YZr₃N₄ (201) surface [Cmmm, No. 65] / r²SCAN / work function 1.8 eV
CoSn₂ [I4/mcm, No. 140] / r²SCAN+rVV10 / density 9.14 g/cm³ / energy above competing phases 65 meV/atom / cohesive energy 3.87 eV/atom / states at Fermi level 0.29 per eV per atom
BaCu4As3 [P4/mmm], (102) surface / r²SCAN / surface energy 0.5 J/m²
Cu₄AgSn (110) surface [F4̄3m, No. 216] / r²SCAN / surface energy 1.2 J/m²